Simulation summary

We ran DFT-r2SCAN on Ti3Ru3PtAu (space group P2/m) and found that its incompressibility is 216 GPa.

When AgFe(CO₃)(SeO₃) (space group R3) is calculated with r²SCAN+U+rVV10, the incompressibility is 93 GPa.